Calculated properties

formula	symmetry	method	remark	result
ZrReS2Se2	P-6m2, No. 187	GGA-PBEsol	doubtful: it includes the strain energy of another functional's geometry	formation energy -0.70 eV atom⁻¹
Ba3Mn2MoO9	P63/mmc, No. 194	r²SCAN	-	net spin moment 0.53 μ_B/atom